Simulation summary

crystal  space group  system  functional  remark  result  measured
YFe2Ge2  I4/mmm  -  GGA-PBEsol  doubtful: it relaxed to a cell whose proportions differ from the given one's by over 8%  DOS near E<sub>F</sub> (about ±0.2 eV) 0.963 states/eV per atom; spin polarization near E<sub>F</sub> -51.70 %; maximum site-projected spin moment 0.620 Bohr magnetons  -
RuNiCu3Al5  P4mm  -  MACE-MPA-0 (machine-learned potential)  -  lowest zone-centre optic mode frequency (negative when imaginary) 73.78 1/cm  -
Au-Ag-Al compound Au<sub>4</sub>AgAl  C2/m, #12  in the Au<sub>4</sub>AgSn lattice  GGA-PBEsol  -  DOS near E<sub>F</sub> (about ±0.2 eV) 0.338 states/eV per atom  -
VNiSi  Pnma  -  SOGGA  -  DOS near E<sub>F</sub> (about ±0.4 eV) 0.796 states/eV per atom  -
CoPt<sub>2</sub>PdSi<sub>4</sub> (cobalt platinum palladium silicide)  Pm, #6  -  SevenNet-l3i5 (machine-learned potential)  -  Hill shear modulus 37.10 GPa; Hill-averaged Young's modulus 103.3 GPa; Poisson's ratio (Voigt–Reuss–Hill average) 0.392; longitudinal sound velocity v<sub>l</sub> (polycrystalline) 4.658 km s⁻¹; polycrystalline shear wave velocity 1.962 km s⁻¹; elastic-constant Debye temperature T<sub>D</sub> 271.6 K  -
TaAlF<sub>5</sub> (tantalum aluminum fluoride)  Immm, #71  -  GGA-PBEsol  doubtful: a missing or small moment may come from starting with too little spin, or none  ΔE<sub>f</sub> -2.37 eV/atom  -
CaLaIr4As4  P4/mmm  -  GGA-PBEsol  -  volume 18.8 Å³/atom  -
C<sub>4</sub>Cl<sub>2</sub>F<sub>6</sub>Te  C2/c, #15  -  r²SCAN+D3(BJ)  -  ΔE<sub>f</sub> -0.92 eV/atom  -
LuMn<sub>6</sub>Se<sub>8</sub> (lutetium manganese selenide)  Fm-3m, #225  -  HSE  not the ground state  ΔE<sub>f</sub> -0.85 eV/atom  -
tetramanganese nitride  Pm-3m, #221  (110) in-plane biaxial strain of +3%, no out-of-plane cell relaxation  r²SCAN  -  DOS near E<sub>F</sub> (about ±0.2 eV) 0.861 states/eV per atom; spin polarization near E<sub>F</sub> -66.92 %; maximum site-projected spin moment 4.025 Bohr magnetons  unstrained Mn4N (Pm-3m): ordered moment 3.8 μB (for Mn, 1a site)
C<sub>4</sub>H<sub>4</sub>I<sub>2</sub>ZnN<sub>2</sub>  Imma, #74  -  r²SCAN+D3(BJ)  doubtful: it includes the strain energy of another functional's geometry  ΔE<sub>f</sub> -0.17 eV/atom  -
Ir-Co-Pd-Ga compound IrCo<sub>2</sub>PdGa<sub>4</sub>  C2, #5  -  HSE  -  net spin moment 0.37 μB per atom  -
ordered GeSe<sub>0.5</sub>Te<sub>0.5</sub>  -  two-dimensional crystal  r²SCAN  doubtful: it relaxed to a cell whose proportions differ from the given one's by over 8%  electron affinity χ 3.39 eV  -
CoGaGe (cobalt gallium germanide)  Pnma, #62  -  MACE-MPA-0 (machine-learned potential)  -  volume 14.8 Å³/atom  -
CdGd<sub>3</sub>O (cadmium gadolinium oxide)  R-3m, #166  -  PBEsol+U  -  DOS near E<sub>F</sub> (about ±0.4 eV) 0.624 states/eV per atom; maximum site-projected spin moment 6.995 Bohr magnetons  -
HfGeO4  Cmmm  -  r²SCAN  -  calculated minimum direct band gap 2.168 eV  -